DFT results

PBEsol predicts that FeAs2 (Pnnm) (at 8 GPa) has a bulk modulus of 197 GPa.

r2SCAN predicts that Sc3GaAl2N6 (P-3m1) (at the lattice parameters of Sc3InAl2N6) has a mean distance to the nearest neighbour of 2.173 Å and a mean distance from the Ga site to its 6 nearest neighbours of 2.173 Å.

revTPSS gives Sr2SbI (R-3m) an energy of formation of -1.4 eV/atom.

PBEsol gives TiMo5 (P-3m1) a volume of 15 Å³/atom.

PET-OMat-S (machine-learned potential) gives Mg3Rh2Ni (Cmmm) a volume of 15 Å³/atom.

PBEsol+D3(BJ) predicts that KHgInBr6 (P312) has a calculated smallest direct gap of 2.060 eV.

LDA predicts that SiCl3 (R-3) (pressurized to 8 GPa) has a calculated smallest direct gap of 4.025 eV.

AM05+U gives 15R-ZnS (under biaxial strain of +1.6% in the (0001) plane, other dimensions fixed) an energy relative to the unstrained cell of 5.101 meV/atom and a mean in-plane stress, positive in tension of 2.720 GPa.